Computed values

## rock-salt SnSe, Be-on-Sn substitution, 1 out of 27
DFT (r2SCAN) results
mean distance from the doped site to its 6 nearest neighbours: 2.826 Å

## BaPt2GeBi(100) (space group P21/m, no. 11), 19.1 Å slab
HISS results
remark: doubtful: it includes the strain energy of another functional's geometry
surface energy: 0.69 J/m2

## YSc2CuAl3Ge2(010) (space group Amm2, no. 38), 5.9 Å slab
DFT (r2SCAN) results
mean distance to the nearest neighbour: 2.650 Å
distance between the film's outermost nuclei: 4.590 Å
shortest distance between two atoms: 2.559 Å

## HfSn2S3Se3, Pb-on-Sn substitution (next to 4 S and 2 Se) in a sheet, with 10% lead
DFT-LDA results
electron affinity: 5.96 eV

## Zr2Ti3V3N4 (space group Pm, no. 6), S-on-N substitution (next to 2 Ti and 4 V), 1 out of 8
DFT (PBEsol) results
density of states within about 0.4 eV of the Fermi level: 0.678 states/eV per atom

## Ga4Al2PSb4As (space group P1, no. 1)
PET-OMat-S (machine-learned potential) results
shear modulus (Hill average): 31.67 GPa
Young's modulus (Hill average): 78.61 GPa
highest zone-centre vibration of the computed cell: 336.4 cm⁻¹
energy of mixing from Ga4Al2PAs5 and Ga4Al2PSb5 in the R3 structure: 2.316 meV/atom
Poisson's ratio (Hill average): 0.241
Vickers hardness (empirical estimate): 4.783 GPa

## Ba5Sb3 (space group P63/mcm), neutral Sb interstitial, 32-atom cell
MS0 results
density of states within about 0.4 eV of the Fermi level: 0.234 states/eV per atom

## HfNiP (space group Pnma, no. 62)
hybrid DFT (HSE06) results
density of states within about 0.4 eV of the Fermi level: 0.342 states/eV per atom

## Nb6WPd (space group I4/mmm, no. 139)
MACE-MPA-0 (machine-learned potential) results
lowest optical phonon at the zone centre (negative if imaginary): 110.2 cm⁻¹

## MgTi3C (space group Pm-3m, no. 221), Sn-on-Mg substitution, 1 out of 8
optB86b-vdW results
remark: doubtful: it includes the strain energy of another functional's geometry
substitution energy: -1.94 eV

## Fe7Co (space group P-6m2, no. 187)
SevenNet-l3i5 (machine-learned potential) results
bulk modulus: 232 GPa

## ordered Ta0.6Nb0.4 (space group I4/mmm, no. 139), Mo-on-Ta substitution (next to 4 Nb and 4 Ta), 1 out of 15
DFT (r2SCAN) results
lattice constant a: 3.301 Å
lattice constant c: 16.45 Å
mean distance from the doped site to its 8 nearest neighbours: 2.808 Å
change in volume per atom: -0.607 %